PBEsol run on tetragonal MoPd9Ag2 (#123), neutral O interstitial (O_i), 24-atom supercell finished: density of states N(E) averaged over approximately EF ± 0.4 eV = 0.811 states/eV per atom